[r2SCAN] trigonal SrBiRuO₆ (P3̄1m): highest magnetic moment on any atom = 1.40 μB, magnetisation μ0M = 0.00 T
[r2SCAN] TlRuF6 (R-3): highest magnetic moment on any atom = 1.62 μB, magnetisation μ0M = 0.00 T, energy change from FM to the most stable non-FM ordering = -3 meV per magnetic atom